crystal & symmetry & theory & result \\
\hline
Ba3(BO3)As & P63/mmc & HSE06 hybrid DFT & calculated least direct gap 2.47 eV \\
CsKNa & No. 74 & r2SCAN+rVV10 & volume 72 Å³ per atom \\
LaYIr2H4 & Amm2 & r2SCAN meta-GGA & lowest optical vibration 92 cm⁻¹; highest vibration at Γ, without the longitudinal shift 1815 cm⁻¹; frequency of H in step with its own copies 1238 cm⁻¹ \\
Ca2ZnH2 & I4/mmm & r2SCAN+rVV10 & magnetic moment 0.0 μB per atom \\
bismuth sodium titanate & No. 99 & at 0 K, r2SCAN & largest clamped Pockels coefficient r 23.13 pm/V; largest clamped n³r 250.6 pm/V; clamped n³r over the permittivity along the field in the best direction 10.76 pm/V \\
KHfTiN$_{3}$ & No. 63 & HSE06 hybrid DFT & magnetic moment 0.0 μB per atom \\
NaLiPd$_{2}$ & No. 187 & phonons alone in r2SCAN, at 300 K & mean free path of electrons at 300 K in r2SCAN 41.7 nm \\
KTaWN$_{4}$ & No. 82 & HSE06 hybrid DFT & volume 21 Å³ per atom \\
MgPtSn & No. 189 & r2SCAN meta-GGA & share of sunlight that a flat surface absorbs 34 %; plasmonic quality −ε1/ε2 at 633 nm 0.59; reflectance at 633 nm 67 %; transmittance of daylight through a film 10 nm thick 30 %; contrast of the reflectance between polarisations at 633 nm 7 points; ratio of the second-greatest to the greatest of the three principal plasma energies 0.82 \\
Ge$_{3}$(BO$_{3}$)$_{2}$ & No. 167 & DD-r2SCANH with spin-orbit coupling & excess of the least direct gap over the band gap by DD-r2SCANH 0.09 eV \\
CaFeO2 & P-4m2 & r2SCAN+rVV10 & magnetic moment 0.0 μB per atom \\
Li$_{3}$MgPd$_{2}$Ge$_{2}$ & No. 166 & r2SCAN, for the best-conducting or the mean polarisation & energy of the lowest plasmon for the best-conducting or the mean polarisation 2.54 eV \\
Cs$_{2}$TeSe$_{4}$ & No. 12 & r2SCAN+rVV10 & density 4.79 g/cm³; energy above competing phases -24 meV/atom; cohesive energy 2.90 eV/atom \\
BaCdBiAs & No. 139 & r2SCAN+rVV10 & magnetic moment 0.0 μB per atom \\
Na$_{2}$CuNbS$_{4}$ & No. 111 & r2SCAN meta-GGA & volume 33 Å³ per atom \\
MgC2 & P42/mnm & rev-vdW-DF2 & volume 13 Å³ per atom \\